crystal  symmetry  system  method  remark  result
(102)-oriented IrSi surface  Pnma  outer planes as cut: Si/Ir/Si/Ir at depths of 0.0/0.1/0.4/1.0 Å, axes: 5.6 × 3.3 × 6.3 Å  RPBE//rev-vdW-DF2  not checked against measurements  E_surf 2.47 J/m²
isolated system of one neutral neon atom and one neutral yttrium atom  -  head-on impact, CM-frame energies, lowest electronic state obtained  scalar-relativistic PBE0  not checked against measurements  apsis of the collision at 1 eV 2.066 Å; apsis of the collision at 3 eV 1.766 Å; apsis of the collision at 10 eV 1.477 Å; apsis of the collision at 30 eV 1.207 Å; apsis of the collision at 100 eV 0.906 Å; apsis of the collision at 300 eV 0.682 Å